Pd2CuAl3 (P-3m1)
functional: DFT (PBEsol)
lowest q = 0 optical phonon frequency ν_opt (minus sign if imaginary): 89.34 cm-1

IrBi2 (C2/m)
functional: DFT (PBEsol)
lowest q = 0 optical phonon frequency ν_opt (minus sign if imaginary): 56.40 cm-1

Tl2PdClBr3 (Amm2)
functional: DFT (PBEsol)
lowest q = 0 optical phonon frequency ν_opt (minus sign if imaginary): 33.85 cm-1

Mg3Ir2RhGa3 (P-62m)
functional: PET-OMAD-S (machine-learned potential)
lowest q = 0 optical phonon frequency ν_opt (minus sign if imaginary): 82.27 cm-1

Zr4FeAg (P4/mcc)
functional: EAM (force field)
remark: doubtful: it relaxed to a cell whose proportions differ from the given one's by over 8%
lowest q = 0 optical phonon frequency ν_opt (minus sign if imaginary): 71.80 cm-1

SrAg2Zn2 (P4/nmm)
functional: DFT (PBEsol)
lowest q = 0 optical phonon frequency ν_opt (minus sign if imaginary): 32.44 cm-1

NbFeNiGa (I-4m2)
functional: DFT (PBEsol)
lowest q = 0 optical phonon frequency ν_opt (minus sign if imaginary): 138.0 cm-1

TiRh2Al (I4/mmm)
functional: DFT (PBEsol)
lowest q = 0 optical phonon frequency ν_opt (minus sign if imaginary): 146.8 cm-1

V4ZnAlC2 (P-6m2)
functional: DFT (PBEsol)
lowest q = 0 optical phonon frequency ν_opt (minus sign if imaginary): 96.90 cm-1

CaPb2Te3 (P-3m1)
functional: PET-MAD-S 1.6 (machine-learned potential)
lowest q = 0 optical phonon frequency ν_opt (minus sign if imaginary): 42.53 cm-1

CaAuZn2 (Cmcm)
functional: DFT (PBEsol)
lowest q = 0 optical phonon frequency ν_opt (minus sign if imaginary): 62.90 cm-1

WRh5 (P-62m)
functional: MACE-MPA-0 (machine-learned potential)
lowest q = 0 optical phonon frequency ν_opt (minus sign if imaginary): 106.6 cm-1